{"formula": "LaRhGa(100) surface", "sg": "P4/nmm, tetragonal", "case": "4.3 Å film", "xc": "PBEsol+DMFT", "max. long-lived d moment (PM state) [μB]": 0.062, "largest instantaneous d-shell moment m_inst [μB]": 1.186, "quasiparticle mass enhancement factor m*/m_b": 1.024}